Simulation summary

crystal, space group, method, bulk modulus [GPa]
cubic Ni1 Si1 Ta1, F-43m, MACE-MPA-0 (machine-learned potential), 233
tetragonal Au3 Hf2 Rh1, P4mm, MACE-MPA-0 (machine-learned potential), 177
Co3Ag2Ni3, P3m1, PET-OMat-S (machine-learned potential), 156
trigonal I1 Mg1 Rb1 Te1, P3m1, PET-OMAD-S (machine-learned potential), 20
tetragonal B1 In1 Li2 S4, I-4, MACE-MPA-0+D3(BJ) (machine-learned potential), 57
monoclinic Hg3 S1 Se2, Cc, Stillinger-Weber (force field), 57
orthorhombic Au1 Ca1 Cu1 La1, Amm2, DFT (PBEsol), 56
tetragonal Pd4 Ta3 V1, I4mm, DFT (PBEsol), 220
Ag2ZnSiO4, I-4, SevenNet-l3i5 (machine-learned potential), 100
YCu3Al2, P6/mmm, DFT (PBEsol), 112
cubic P4 Sn3, P-43m, DFT (PBEsol), 43
Cd2HgZn2Te5, R3m, Stillinger-Weber (force field), 47
orthorhombic Ge1 Si1 W2, Cmmm, PET-OMat-S (machine-learned potential), 197
Ag2HgSiS3Se, Cm, DFT (PBEsol), 59
tetragonal Ag1 Cu1 Fr1 Po2, I-4m2, DFT (PBEsol), 26
rhombohedral Ag2 Bi1 Cl6 Tl1, R3, DFT (r2SCAN), 27